{"compound": "amorphous Al₂O₃ with 7.2 OH groups/nm²", "system": "N atom (in a molecule with no bond to the surface; bonded to 2 C and Si; accepting an H bond from O) of intact adsorbed SiH3(NiPr2), coverage 0.90 per nm²", "method": "PBEsol ΔSCF on r²SCAN+rVV10 geometries", "remark": "its lab check passed, but had no case like this; one small patch, and a learned potential made the glass; the surface is metastable, as it has a lower form", "N 1s core-level binding energy (CLBE, from the surface's pre-adsorption vacuum level, aligned to one measured peak) [eV]": 403.78}
{"compound": "a-GaZnO (Ga:Zn = 1:5)", "system": "O atom (bonded to 4 Zn; 3.42 Å from the defect) at an O vacancy holding two H (charge 0; as two H on metals; the missing O was bonded to 1 Ga and 3 Zn; nearest metals Zn at 1.6 Å, Ga at 2.0 Å, Zn at 2.2 Å, Zn at 2.3 Å and Ga at 3.3 Å)", "method": "LAK on r²SCAN geometries", "remark": "such values missed their lab check; a learned potential made the glass", "C_Q(¹⁷O) [MHz]": 1.65}
{"compound": "zinc-blende InP", "space_group": "F-43m", "system": "W on In's site, in its lowest form at each charge", "method": "DFT-HSE06", "elastic dipole P at charge 0, with Pij = P δij (positive for expansion of the host) [eV]": -4.3}
{"compound": "a-InGaZnO₄ (low density, 4.75 g/cc)", "system": "hydroxyl's O at interstitial H (charge +1)", "method": "r²SCAN with half a core hole", "remark": "such values missed their lab check; a learned potential made the glass; some sites aren't minima in HSE06; some sites include a lasting rearrangement of the glass", "spectral center of mass of the oxygen K-edge XAS within 528–548 eV, after 1 eV broadening and alignment to the measured ZnO peak, mean over 33 sites [eV]": 540.00, "min E_centroid across 33 sites for O K-edge XAS (528–548 eV, 1 eV broadening, calibrated on the measured ZnO peak) [eV]": 539.36, "highest O K-edge XAS centroid among 33 sites (528–548 eV window, 1 eV broadening, aligned to the experimental peak of ZnO) [eV]": 540.66, "1σ scatter in the centre of gravity of the oxygen K-edge absorption among 33 sites [eV]": 0.31, "mean O K-edge absorption centroid energy of the 4 O atoms bonded to 1 Ga and 1 Zn (window 528–548 eV, broadening 1 eV, energy scale calibrated to the measured peak of ZnO) [eV]": 540.16, "4-site mean of the normalised first moment M1/M0 of the O K-edge XAS for absorbers bonded to 2 In (528–548 eV integration window, 1 eV broadening, calibrated against the measured ZnO peak) [eV]": 539.77}
{"compound": "wurtzite Al₀.₆₇Sc₀.₃₃N co-doped with Hf on 8.33% of cation sites and C on 8.33% of anion sites", "system": "stress-free, one quasi-random Al28Sc16Hf4C4N44 cell", "method": "DFT (LDA)", "remark": "the same calculation in r2SCAN+rVV10 missed its lab check", "ε∞,⊥": 6.01, "ion-clamped dielectric constant parallel to c": 6.60}
{"compound": "monoclinic HfO₂", "space_group": "#14", "system": "Lu-vacancy pair (LuHf–VO), charge -1, on the O site with 4 Hf at 2.14 to 2.25 Å, atom: Lu with 6 O at 2.14 to 2.29 Å, part of the defect", "method": "HSE06 ΔSCF on r²SCAN geometries", "remark": "such values missed their lab check, which had only other elements", "Lu 4d BE shift referenced to the lutetium-on-hafnium defect with charge -1 [eV]": -0.16}
{"compound": "β-Si3N4", "space_group": "P63/m", "system": "B on Si's site next to Si on N's site, on the N site with 3 Si neighbours at a mean 1.73 Å, net spin 0 μB at charge 0 and 1 μB at charge -1", "method": "HSE06 + one-dimensional multiphonon theory", "remark": "the same atoms are lower as another defect; one charge is never the lowest (negative U); from an extrapolated curve; such values missed their lab check badly, and real capture can be far faster", "direct nonradiative multiphonon electron capture cross section at T = 300 K, initial charge state 0 [cm²]": 3.6e-14, "direct nonradiative multiphonon electron capture cross section at T = 150 K, initial charge state 0 [cm²]": 5.3e-14, "direct nonradiative multiphonon electron capture cross section at T = 450 K, initial charge state 0 [cm²]": 2.7e-14, "Cn (300 K, direct multiphonon capture, defect charge q = 0 before capture) [cm³/s]": 5e-07, "activation energy of the electron capture cross-section near 300 K, charge state 0 [eV]": -0.02}
{"compound": "tetragonal Nb₄N₃", "space_group": "#139", "system": "vacancy-mediated Hf diffusion, on Nb's site, paired with a vacancy of Nb", "method": "optB86b-vdW on r²SCAN geometries", "remark": "not checked against measurements", "vacancy–solute binding energy, positive for attraction [eV]": 0.08}
{"compound": "bare (0001)-oriented Ru", "system": "band of the rock of CH3 bonded to Al (2 modes per cell) at the reacting site before the step AlMe2* → AlMe* + Me* (earlier: AlMe3 monomer dissociates at its bond to Me), 1.0 nm² cell", "method": "r²SCAN+rVV10", "remark": "such values missed their lab check in r2SCAN+rVV10; one Me had left the Al atom beforehand, which the equation doesn't show; other bonds also changed, which the equation doesn't show", "intensity-weighted ⟨ν̃_harm⟩ [cm-1]": 611, "harmonic frequency with H replaced by D [cm-1]": 470}
{"compound": "In-Ga-Zn oxide (amorphous, 1:2:1 metal atomic ratio)", "system": "Zn atom (bonded to 4 O; 3.90 Å from the defect) at interstitial H (charge -1; as a hydroxyl; nearest metals In at 2.5 Å, Zn at 2.6 Å, In at 2.7 Å, In at 2.7 Å and Zn at 2.8 Å)", "method": "DFT-r2SCAN", "remark": "such values missed their lab check; a learned potential made the glass; it may ionize in a larger cell; metals trap two of the electrons, and in HSE06 such forms are almost never as stable as charge +1; includes a lasting rearrangement of the glass", "nuclear quadrupole coupling constant C_Q of ⁶⁷Zn [MHz]": 20.9, "EFG tensor asymmetry": 0.83}
{"compound": "In-Ga-Zn oxide (amorphous, 4:1:1 metal atomic ratio)", "system": "hydroxyl's O at interstitial H (charge +1)", "method": "HSE06 on r²SCAN geometries", "remark": "such values missed their lab check; a learned potential made the glass; some sites aren't minima in HSE06; some sites include a lasting rearrangement of the glass", "¹⁷O NMR quadrupolar coupling magnitude abs(C_Q), averaged over the 6 sites with 2 O–In and 1 O–Zn bonds each [MHz]": 4.43, "mean magnitude of the nuclear quadrupole coupling constant C_Q of ¹⁷O over the 11 sites bonded to 3 In [MHz]": 5.23}
{"compound": "cubic diamond (C)", "system": "O substitutional (OC), net spin 0 μB at charge +2 and 1 μB at charge +1", "method": "DD-r²SCAN", "remark": "such values missed their lab check", "lattice relaxation energy in charge state +2, starting from the relaxed structure of charge state +1 [eV]": 0.40, "Huang-Rhys parameter for charge state +2, from the relaxed geometry of charge state +1": 9.7, "effective harmonic phonon energy of the q = +2 potential energy curve in the +2/+1 configuration coordinate diagram [meV]": 42, "lattice relaxation energy in charge state +1, starting from the relaxed structure of charge state +2 [eV]": 0.90, "Huang-Rhys parameter for charge state +1, from the relaxed geometry of charge state +2": 11, "effective harmonic phonon energy of the q = +1 potential energy curve in the +2/+1 configuration coordinate diagram [meV]": 81}
{"compound": "a-InGaO (In:Ga = 2:1)", "system": "O atom (bonded to 3 In and 1 Ga at 1.89 to 2.65 Å), defect-free, quenched sample 8", "method": "DFT-r2SCAN", "remark": "such values missed their lab check; a learned potential made the glass", "C_Q(¹⁷O) [MHz]": 4.65, "EFG tensor asymmetry": 0.26}
{"compound": "Sn(NMe2)4 adsorbed on bare GaAs(110)", "system": "coverage 0.74 per nm², intact", "method": "RPBE-D3//r²SCAN+rVV10", "remark": "the same calculation in r2SCAN+rVV10 missed its lab check; partly dissociated, with a bond stretched by over 18%", "E_ads (negative for stable adsorption) [eV]": -1.66}
{"compound": "hydroxylated (101) surface of α-cristobalite SiO₂, 4.9 OH nm⁻², all single silanols", "system": "reaction O-SiH2(NEt2)* + O3 → O-SiH(NEt2)(OOOH)* (oxidant's insertion; following O-H* + SiH2(NEt2)2 → O-SiH2(NEt2)* + HNEt2; the grafted Si is bonded to one O of the surface), 1.63 nm² cell", "method": "HSE06-D3(BJ)//r²SCAN+rVV10", "remark": "not checked against measurements; a lower path may exist; one determinant describes ozone poorly", "energy barrier measured from the adsorbed state [eV]": 0.34, "ETS − E(separated reactants) [eV]": 0.16, "reverse activation energy [eV]": 3.79}
{"compound": "antipolar o-ZrO₂ (Pbca) with 6.25% of cation sites occupied by Y and 3.12% by W", "system": "stress-free, one quasi-random Zr29Y2WO64 cell", "method": "DFT-r2SCAN", "remark": "not checked against measurements", "pseudocubic short-axis length [Å]": 5.058, "bpc (apc ≤ bpc ≤ cpc) [Å]": 5.110, "longest pseudocubic lattice parameter [Å]": 5.276}
{"compound": "dissociative electron attachment to gas-phase ZrCl₃(NCO) forming NCO⁻ and ZrCl₃", "method": "CCSD(T)//ωB97X-D3(BJ)", "remark": "not checked against measurements", "minimum energy thermochemically required for the reaction at 0 K [eV]": 1.48}
{"compound": "β-Ga₂O₃", "space_group": "#12", "system": "Li-N pair (LiGa–NO), charge +2, at a 3-fold site of O and a 4-fold site of Ga, C1 symmetry, atom: the defect's N, with 2 O, 1 Ga and 1 Li as neighbours", "method": "DFT-r2SCAN", "Einstein frequency along the stiffest axis (all other atoms fixed) [cm-1]": 901, "Einstein wavenumber along the intermediate principal axis (all other atoms fixed) [cm-1]": 807, "single-atom vibrational frequency in the softest direction with all other atoms frozen [cm-1]": 375}
{"compound": "the reactant complex of the gas-phase abstraction Ti(CH3)Cl3 + Cl → Ti(CH2)Cl3 + HCl", "system": "doublet", "method": "ωB97M-V//ωB97X-D3(BJ)", "remark": "not checked against measurements", "ΔH_298 with respect to the isolated reactants [kJ/mol]": -37.5}
{"compound": "4H-SiC", "system": "substitutional Ca impurity at the Si site (CaSi), 4H polytype, charge -1, spin 1/2, on the quasi-cubic site of Si, about Cs symmetry, nucleus: Si with 4 C at 1.86 to 1.90 Å, 1.86 Å from the atom with the most spin, mean of 3 alike", "method": "DD-PBE0 on HSE06 geometries", "remark": "the isotropic part lacks core polarization", "²⁹Si isotropic hyperfine coupling constant [MHz]": 24.2, "anisotropic ²⁹Si hyperfine constant b (A∥ = a + 2b) [MHz]": 0.38}
{"compound": "rutile SnO₂", "system": "Sb-vacancy pair (SbSn–VSn), charge -2, spin 1/2, about C1 symmetry, nucleus: Sb with 6 O at 1.88 to 2.07 Å, part of the defect, 5.11 Å from the atom with the most spin", "method": "DFT-HSE06", "remark": "not fully relaxed", "N↑ − N↓ in the atom's Voronoi cell [electrons]": 0.000}
{"compound": "Mo(110), with half a layer of O in threefold hollows (2×1)", "system": "band of the bend of OH bonded to three Mo (the higher in wavenumber of 2 such; one mode per cell) at the reacting site after the step H2O → OH* + H* (H2O dissociates at a bond to H), 1.1 nm² cell", "method": "r²SCAN+rVV10", "remark": "such values missed their lab check in r2SCAN+rVV10; the product may have lower forms", "harmonic vibrational wavenumber ν̃ [cm-1]": 671, "harmonic frequency with H replaced by D [cm-1]": 512}
{"compound": "a-HfO₂/a-InGaZnO₄ stack", "system": "added O atom (bonded to 1 Zn at 2.00 Å, 1 Hf at 2.07 Å and 1 In at 2.13 Å; 1.1 Å into the amorphous InGaZnO4 from the interface) at interstitial O (charge -2; 1.1 Å into the amorphous InGaZnO4 from the interface) in a stack", "method": "PBEsol ΔSCF on HSE06 geometries", "remark": "atoms' shifts narrowly missed their lab check; one small model of the interface; includes a wider rearrangement of the stack; atoms move off their sites", "O 1s binding energy shift relative to the average inside the defect-free amorphous InGaZnO₄ [eV]": -1.43, "initial-state (IS) core-level shift ΔEIS of O 1s, with the mean binding energy inside the defect-free amorphous InGaZnO₄ taken as zero [eV]": -1.34, "final-state contribution to the O 1s core-level shift relative to the mean line inside defect-free amorphous InGaZnO₄ [eV]": -0.09}
{"compound": "[Fe(CH₂N₅)₂(H₂O)₄] species in an aqueous medium", "system": "octahedral, quintet, ligand bound by 2 ring N; ligand, in any protonation state: 5-aminotetrazolate", "method": "B3LYP-D4/C-PCM with 12 explicit outer waters", "mean length of the bonds between Fe and the ligand's endocyclic N [Å]": 2.168, "Fe–water bond distance (avg.) [Å]": 2.207, "number of hydrogen bonds donated to outer-sphere water molecules": 7, "nHB accepted from outer-shell waters": 9}